Simulation summary

HfZr3O8 (Pmm2), Ta substituting for Zr (site 2 of 2), 1 in 6 / r2SCAN / net magnetic moment of the simulation cell (spin only) 1 Bohr magnetons / largest single-site spin moment (m_max) 0.371 Bohr magnetons
Cd5STe4 (Cm), Al substituting for Cd (site 4 of 5), 1 in 15 / PBE (remark: doubtful) / net magnetic moment of the simulation cell (spin only) 0.379 Bohr magnetons / largest single-site spin moment (m_max) 0.019 Bohr magnetons